Calculated properties

Within DFT-r2SCAN, MgTiO3 (C2/m) is found to have a calculated direct band gap of 4.321 eV. When MgTiO3 (geikielite, R-3) is measured, the band gap is 3.7 eV. Within AM05, NaAuSrSe2 (P2/c) is found to have a calculated direct band gap of 2.426 eV.